compound  system  theory  remark  result
a-SiO2 with 4.1 F/nm²  reaction MoOCl4 → MoOCl4* (with its Mo=O added across a bond of the surface's Si, which opens), in-plane cell area 1.45 nm²  rev-vdW-DF2//r²SCAN+rVV10  r2SCAN+rVV10 missed its lab check on barriers; a higher saddle may lie on the way; one patch of a glass that a learned potential made; the slab has a lower form  activation energy from the adsorbed state 1.26 eV; apparent activation energy relative to the separated reactants 0.71 eV
clean W(110)  reaction [C4H9S]* + MoOF4 → F* + [C4H9S]MoOF3* at a full inhibitor layer of butanethiol (bound by BuSH → C4H9S* + ½ H2; 6.1 per nm²), in-plane cell area 1.48 nm²  optB88-vdW//r²SCAN+rVV10  not checked against measurements; from a constrained structure, not a true saddle; the top may be a constrained point on the way into the layer  apparent activation energy relative to the separated reactants 0.97 eV
amorphous HfO2 with 6.7 OH per 100 Å² of surface  reaction Hf(NMe2)4 → HfC8H24N4(H)* (in which the surface's O-H bond parts, with what it took from the surface in brackets; Hf(NMe2)4 = tetrakis(dimethylamido)hafnium) at a full inhibitor layer of isopropanol (bound by iPrOH + OH* → C3H7O* + H2O; 5.0 per nm²), lateral cell area 1.19 nm², under 10 Pa of gas  transition-state theory on HSE06-D3(BJ)//r²SCAN+rVV10  not checked against measurements; a product has no bond to the surface, and might desorb; one patch of a glass that a learned potential made; the product can fall back, so it assumes a further step that takes 1 s; with estimated vibrations  log₁₀ of the net reaction rate per surface site (s⁻¹) at 150 °C, side reactions ignored -30.7; log₁₀ of the net reaction rate per surface site (s⁻¹) at 250 °C, side reactions ignored -28.8; log₁₀ of the net reaction rate per surface site (s⁻¹) at 350 °C, side reactions ignored -27.5
Ru(0001) surface covered by a quarter monolayer of oxygen on hcp sites in a (2×2) pattern  reaction [C4H9S]* + HfCl4 → Cl* + [C4H9S]HfCl3* at a full inhibitor layer of butanethiol (bound by BuSH → C4H9S* + ½ H2; 5.7 per nm²), less one molecule per cell,, in-plane cell area 1.76 nm²  r²SCAN+rVV10  not checked against measurements; the reference layer relaxed to a lower form; the top may be a constrained point on the way into the layer  apparent activation energy relative to the separated reactants 1.41 eV
amorphous Al2O3 with 7.2 OH per 100 Å² of surface  reaction O-[C3H9Si]* + WOCl4 → O-WCl4(O[C3H9Si])* at a full inhibitor layer of (dimethylamino)trimethylsilane (bound by SiMe3(NMe2) + H* → SiC3H9* + C2H7N; 2.7 per nm²), in-plane cell area 1.11 nm²  r²SCAN+rVV10  one patch of a glass that a learned potential made; the slab has a lower form  shorter active Si-O distance in the transition state 1.95 Å; longer reacting Si-O distance at the transition state 2.14 Å; reacting W-O distance at the transition state 1.97 Å
amorphous WO3 with 4.1 OH·nm⁻² representing the native oxide on tungsten, following the surface reaction O-H* + MoO2Br2 → O-MoO2Br* + HBr  H2 adsorbed, in-plane cell area 1.46 nm²  transition-state theory on HSE06-D3(BJ)//r²SCAN+rVV10  not checked against measurements; one patch of a glass that a learned potential made  activation energy of non-dissociative desorption at 250 °C (Arrhenius) 0.06 eV; log10(k_des/s⁻¹) for molecular desorption at 150 °C 11.9; log10(k_des/s⁻¹) for molecular desorption at 250 °C 12.0; log10(k_des/s⁻¹) for molecular desorption at 350 °C 12.1; log10(k_des/s⁻¹) for molecular desorption at 450 °C 12.2
bare Cu(111)  reaction Ru(EtCp)(dmpd) → Ru(dmpd)* + EtCp* (Ru(EtCp)(dmpd) = (2,4-dimethylpentadienyl)(ethylcyclopentadienyl)ruthenium) at a full inhibitor layer of butanethiol (bound by BuSH → C4H9S* + ½ H2; 6.1 per nm²), 1.48 nm² cell, gas at 10 Pa  transition-state theory on r²SCAN+rVV10  not checked against measurements; a surface atom is drawn up, over an unknown barrier; from a constrained structure, not a true saddle; its electronic state is in doubt; with estimated vibrations  log10 of the frequency factor for reaction of the adsorbed molecule in s⁻¹ at 250 °C 13.6; log10(k/s⁻¹) from the adsorbed state at 250 °C -28.9
Si0.5Ge0.5(100)-(2×1) slab with one H adsorbed on each atom of the surface dimers  reaction Si-H* + HfCp(NMe2)3 → Si-NMe2* + HfH(C5H5)(NMe2)2 (HfCp(NMe2)3 = (cyclopentadienyl)tris(dimethylamido)hafnium), in-plane cell area 1.22 nm²  HSE06-D3(BJ)//r²SCAN+rVV10  not checked against measurements; one random arrangement of the alloy  reaction energy before product desorption, relative to the separated reactants -0.45 eV; E(separated products) − E(separated reactants) 0.21 eV; product desorption energy 0.65 eV
clean (100) surface of TiN  reaction [C4H9S]* + GaCl3 → Cl* + [C4H9S]GaCl2 at a full inhibitor layer of butanethiol (bound by BuSH → C4H9S* + ½ H2; 5.6 per nm²), lateral cell area 1.78 nm², under 10 Pa of gas  transition-state theory on r²SCAN+rVV10  not checked against measurements; in the adsorbed product the ligand only bridges to the surface; other bonds change too; the reference layer relaxed to a lower form; with estimated vibrations  Arrhenius activation energy for desorption of the gaseous product at 250 °C 1.28 eV; base-10 logarithm of the Arrhenius A factor for release of the gaseous product from the surface, in s⁻¹, at 250 °C 19.6; log10(k_des/s⁻¹) of the gaseous product at 250 °C 7.2
bare Co(0001)  reaction [C4H9O3P]H* + MoO2Cl2 → [C4H9O3P]MoOCl2(OH)* at a full inhibitor layer of butylphosphonic acid (bound by BuPO3H2 → PC4H10O3* + ½ H2; 5.4 per nm²), 1.47 nm² cell  optB88-vdW//r²SCAN+rVV10  not checked against measurements  reaction energy before product desorption, relative to the separated reactants 2.18 eV
clean Mo(110)  reaction Ru(cymene)(chd) → C16H21Ru* + H* (by C-H scission; Ru(cymene)(chd) = (1,3-cyclohexadiene)(p-cymene)ruthenium), in-plane cell area 1.12 nm²  r²SCAN+rVV10  this method missed its lab check on barriers; crowded by its periodic images  apparent activation energy relative to the separated reactants -3.57 eV
a-Si3N4 with 4.3 NH2/nm² and 4.3 NH/nm²  reaction [C4H10O3Si]H* + MoCl5 → [C4H10O3Si]MoCl4* + HCl at a full inhibitor layer of butyltrihydroxysilane (bound by Si(nBu)(OH)3 + NH2* → SiC4H11O3* + NH3; 3.4 per nm²), lateral cell area 1.16 nm², under 10 Pa of gas  transition-state theory on rev-vdW-DF2//r²SCAN+rVV10  not checked against measurements; from a constrained structure, not a true saddle; its edge-sharing tetrahedra may be unusually reactive; one patch of a glass that a learned potential made; the slab has a lower form; with estimated vibrations  base-10 logarithm of the reverse rate coefficient in s⁻¹ at 400 °C 10.7; base-10 logarithm of the reactive sticking coefficient, 400 °C -9.6
amorphous TiO2 (4.1 OH/nm²) after the reaction Mo(C6H6)2 → Mo(C6H6)* + C6H6  reaction Mo(C6H6)* + H2 → Mo(H2)* + C6H6 (with the co-reactant's H-H bond parted), lateral cell area 1.46 nm², under 10 Pa of gas  transition-state theory on HSE06-D3(BJ)//r²SCAN+rVV10  not checked against measurements; a lower path may exist; a spin crossing wasn't calculated; one patch of a glass that a learned potential made; the adsorbed product is no minimum; the precursor's own reaction is doubtful  log₁₀ of the net reaction rate per surface site (s⁻¹) at 150 °C, side reactions ignored -9.5; log₁₀ of the net reaction rate per surface site (s⁻¹) at 250 °C, side reactions ignored -7.1; log₁₀ of the net reaction rate per surface site (s⁻¹) at 350 °C, side reactions ignored -5.5; log₁₀ of the net reaction rate per surface site (s⁻¹) at 450 °C, side reactions ignored -4.4
hydroxylated monoclinic ZrO2(-111), with 4.5 bridging OH per nm², carrying the product of O-H* + MoO2Br2 → O-MoO2Br* + HBr  reaction MoO2Br* + H2 → MoHOBr(OH)*, 1.33 nm² cell, gas at 10 Pa  transition-state theory on rev-vdW-DF2//r²SCAN+rVV10  not checked against measurements; with estimated vibrations  log10(k/s⁻¹) from the adsorbed state at 250 °C -4.8
amorphous MoO3 surface bearing 4.1 OH groups per square nanometer, a model of the native oxide on Mo metal  reaction O-H* + MoO2Cl2 → O-MoO2Cl* + HCl at a full inhibitor layer of pyridine (bound by pyridine → C5H4N* + H*; 2.0 per nm²), lateral cell area 1.46 nm², under 10 Pa of gas  transition-state theory on optB88-vdW//r²SCAN+rVV10  not checked against measurements; from a constrained structure, not a true saddle; one patch of a glass that a learned potential made; with estimated vibrations  base-10 logarithm of the reverse rate coefficient in s⁻¹ at 400 °C 12.7; base-10 logarithm of the reactive sticking coefficient, 400 °C 0.0
model ruthenium native oxide, disordered RuO2 on Ru(0001), OH density 3.8 per nm²  reaction O-H* + Hf(NEtMe)4 → O-Hf(NEtMe)3* + HNEtMe (Hf(NEtMe)4 = tetrakis(ethylmethylamido)hafnium), lateral cell area 1.57 nm², under 10 Pa of gas  transition-state theory on optB88-vdW//r²SCAN+rVV10  r2SCAN+rVV10 missed its lab check on sticking probabilities; a lower path may exist; a lower, reacted state exists; a structure isn't fully relaxed; assumes that the by-product leaves before the product settles; its electronic state is in doubt; one patch of a glass that a learned potential made; with estimated vibrations  base-10 logarithm of the reverse rate coefficient in s⁻¹ at 250 °C 7.1